Computed values

At the rev-vdW-DF2 level, solid Ti(C5H4SiMe3)(C7H7) (C5H4SiMe3 has SMILES C[Si](C)(C)c1cc[cH-]c1, C7H7 has SMILES C1=CC=C[CH-]C=C1) (molecular crystal, space group P21/c, 4 formula units per primitive cell, hypothetical packing copied from the Zr analogue) shows a density of 1.325 g/cm³, a lattice constant along the unique axis of 10.934 Å and a lowest optical phonon wavenumber at Γ of 22 cm-1. According to r²SCAN+rVV10, w-AlN ((0001) film at -3% biaxial strain) has a density of 3.434 g/cm³, an effective polar phonon frequency (perpendicular to c) of 729 cm-1 and an effective polar phonon frequency (along c) of 667 cm-1. According to r²SCAN+rVV10, wurtzite AlN alloyed with La at 16.7% of the cation sites ((0001) film at -1% biaxial strain, one quasi-random Al40La8N48 cell) has a density of 4.239 g/cm³, an effective polar phonon frequency (perpendicular to c) of 531 cm-1 and an effective polar phonon frequency (along c) of 486 cm-1. According to r²SCAN+rVV10, barium-doped tetragonal ZrO2 (space group P42/nmc) with Ba on 3.12% of its cation sites and compensating vacancies on 1.56% of its O sites (clamped to the polar phase's (111) plane at -2% biaxial strain, in its own lowest orientation, one quasi-random Zr31BaO63 cell) (remark: the tetragonal cell is distorted, and is tetragonal only on average) has a density of 6.070 g/cm³ and an effective polar phonon frequency of 238 cm-1. At the r²SCAN+rVV10 level, polar orthorhombic (Pca21) HfO2 with Ca on 3.12% of the cation sites and compensating vacancies on 1.56% of the O sites ((001) film at 0% biaxial strain, one quasi-random Hf31CaO63 cell) shows a density of 10.263 g/cm³ and an effective polar phonon frequency of 308 cm-1. At the PBEsol level, random substitution of aluminum by phosphorus in Al (Fm-3m) (5.8 per 100 lattice sites) shows a density of 2.80 g/cm³ and a volume change from the perfect crystal with as many sites (uncertain by 0.5 points or more) of -0.5 %. According to PBEsol, vacancies created by randomly removing Ta atoms in TaN (P-6m2) (5.9 per 100 lattice sites, or 12% of the Ta sites) has a density of 13.8 g/cm³ and a volume change from the perfect crystal with as many sites (uncertain by 0.5 points or more) of -1.9 %. At the r²SCAN+rVV10 level, P42/nmc Hf0.5Zr0.5O2 containing 6.25 cation% Al, 6.25 cation% Ga and compensating vacancies on 3.12% of O sites (stress-free, one quasi-random Hf14Zr14Al2Ga2O62 cell) (remark: the tetragonal cell is distorted, and is tetragonal only on average) shows a density of 7.738 g/cm³ and an effective polar phonon frequency of 257 cm-1. At the r²SCAN+rVV10 level, Si-doped t-Hf0.5Zr0.5O2 (P42/nmc) with 6.25% cation substitution and 3.12% of O sites vacant, the vacancies left uncompensated (stress-free, one quasi-random Hf15Zr15Si2O62 cell) (remark: the tetragonal cell is distorted, and is tetragonal only on average) shows a density of 7.987 g/cm³ and an effective polar phonon frequency of 246 cm-1. At the r²SCAN+rVV10 level, the polar Pca2₁ phase of HfO2 with 3.12 cat.% In and 3.12 cat.% Nb (stress-free, one quasi-random Hf30InNbO64 cell) shows a density of 10.324 g/cm³ and an effective polar phonon frequency of 309 cm-1. According to r²SCAN+rVV10, tetragonal (P42/nmc) ZrO2 with Sc on 9.38% of the cation sites and V on 9.38% of the cation sites (stress-free, one quasi-random Zr26Sc3V3O64 cell) has a density of 5.716 g/cm³. At the r²SCAN+rVV10 level, N-substituted t-phase ZrO2 (space group P42/nmc), 3.12% of anion sites N, 1.56% of O sites vacant for charge compensation (clamped to the polar phase's (001) plane at -2% biaxial strain, in its own lowest orientation, Zr32O61N2 cell) shows a density of 6.113 g/cm³ and an effective polar phonon frequency of 230 cm-1.